DFT results

We ran r²SCAN on Zn replacing Mn in tetragonal MnGaGe in P4/nmm, #129 (1-in-8 replacement) and found that its density of states within about 0.4 eV of the Fermi level is 0.393 states/eV per atom, its spin polarisation near the Fermi level is -20.57 %, its net spin moment of the cell is 21.82 μB and its largest spin moment on one atom is 3.405 μB.
We ran GGA-PBEsol on a neutral Rh-on-Co antisite in Rh2CoAl4 in P4/mmm (28-atom cell) and found that its density of states within about 0.4 eV of the Fermi level is 0.438 states/eV per atom.
When fluorite-type purple plague is calculated with r²SCAN, the density of states within about 0.4 eV of the Fermi level is 0.288 states/eV per atom.
We ran HSE on a neutral Nb-on-Sc antisite in ScNbPd6 in P4/mmm (32-atom cell) and found that its density of states within about 0.4 eV of the Fermi level is 0.525 states/eV per atom.
We ran HSE on Sc replacing Yb (20-fold site) in monoclinic YbCuAl2 in C2/m, #12 (1-in-9 replacement) and found that its density of states within about 0.4 eV of the Fermi level is 0.359 states/eV per atom.
When Sc at a substitutional site in tetragonal iridium in I4/mmm, #139 (1-in-36 replacement) is calculated with r²SCAN-L, the density of states within about 0.4 eV of the Fermi level is 0.954 states/eV per atom.
When Fe substituting for Pt in Ir3Pt in P4/mmm (1 in 8) is calculated with BEEF-vdW, the density of states within about 0.4 eV of the Fermi level is 1.126 states/eV per atom, the spin polarisation near the Fermi level is 0.78 %, the net spin moment of the cell is 3.561 μB and the largest spin moment on one atom is 3.024 μB.
We ran rVV10 on a neutral native Ta interstitial in rhombohedral TaBSe in R-3m, #166 (24-atom supercell) and found that its density of states within about 0.4 eV of the Fermi level is 0.428 states/eV per atom.
When cubic VMn2As in Fm-3m, #225 is calculated with HSE, the density of states within about 0.4 eV of the Fermi level is 0.045 states/eV per atom.
We ran HSE on W replacing Ta in rhombohedral Ta2CoAl3 in R-3m, #166 (1-in-8 replacement) and found that its density of states within about 0.4 eV of the Fermi level is 0.457 states/eV per atom.
We ran r²SCAN on a neutral vacant Y site in trigonal YScSb2 in P-3m1, #164 (36-atom supercell) and found that its density of states within about 0.4 eV of the Fermi level is 0.247 states/eV per atom.
We ran GGA-PBEsol on a neutral vacant Ir site in tetragonal TaRu3IrCo3 in P-4m2, #115 (32-atom supercell) and found that its density of states within about 0.4 eV of the Fermi level is 1.273 states/eV per atom.